(010)-oriented MoHfN2 surface (space group Pnma), film thickness 6.0 Å by r2SCAN -> work function 3.88 eV